Simulation summary

1. TlBaSb (space group P6₃mc): r2SCAN+SOC hole mass (harmonic mean over directions) 0.336 m_e
2. Cu₄Ag₅ (space group Fmm2), (0 1 0) slab, slab thickness = 5.9 Å: PBEsol surface energy 1.20 J/m2
3. ZnAcPO (space group R3̄m), neutral O interstitial (Oᵢ), relative to the pure elements, supercell of 32 atoms: MACE-MPA-0 (machine-learned potential) (remark: doubtful) formation energy -2.46 eV
4. La₃As₂S (space group Immm), (1 0 0) slab, slab thickness = 8.5 Å: PBEsol surface energy 1.22 J/m2
5. Fe2Co3Ga (space group P2/m): MACE-MPA-0 (machine-learned potential) volume 11.8 Å³/atom
6. Cd6STe5 (space group P3m1), neutral Cd vacancy (site 4 of 6), 36-atom cell: HSE06 (remark: doubtful) net spin moment of the cell 0.000 μB
7. Ni₂CoMoSi₅ (space group I4̄m2), (1 0 0) slab, slab thickness = 3.8 Å: PBEsol density of states within about 0.2 eV of the Fermi level 0.883 states/eV per atom
8. PdLaMgSi₂ (space group I4̄m2), substitutional Sn impurity at the Si site (SnSi), substitution level 1/10: r2SCAN+SOC density of states within about 0.4 eV of the Fermi level 0.255 states/eV per atom
9. LaCaSi₂, film with its surfaces parallel to the (001) planes, roughly 13 angstroms thick, using the ordered phase's crystallographic axes, outermost silicon atoms replaced by germanium: PBEsol density of states within about 0.2 eV of the Fermi level 0.487 states/eV per atom
10. Ag₃Zr₄ (space group I4/mmm), (1 0 0) slab, slab thickness = 8.4 Å: LDA (remark: doubtful: it includes the strain energy of another functional's geometry) surface energy 1.98 J/m2
11. Cr23C6 (space group Fm-3m): LDA density of states within about 0.4 eV of the Fermi level 0.870 states/eV per atom
12. Al₆NiRh₃ (space group P3m1), (112̄0) slab, slab thickness = 8.2 Å: vdW-DF2 (remark: doubtful) density of states within about 0.2 eV of the Fermi level 0.539 states/eV per atom
13. CaAg4P2 (space group Cmmm), Si substituting for P, 12.5% Si: r²SCAN lattice constant a 4.141 Å, lattice constant b 15.09 Å, lattice constant c 4.120 Å, mean distance from the doped site to its nearest neighbour 2.226 Å, change in volume per atom 0.032 %
14. SrIrCuZn (space group R3m), neutral Cu-on-Zn antisite, 32-atom cell: HSE12s density of states within about 0.4 eV of the Fermi level 0.344 states/eV per atom
15. InGa3Al2N6 (space group C222), neutral H interstitial, 24-atom cell, from the pure elements: r2SCAN+D3(BJ)-ATM formation energy 3.08 eV
16. pyrite-type stannic oxide, substitutional Be impurity at the Sn site (BeSn), substitution level 1/16: PET-OMat-S (machine-learned potential) substitution energy 2.95 eV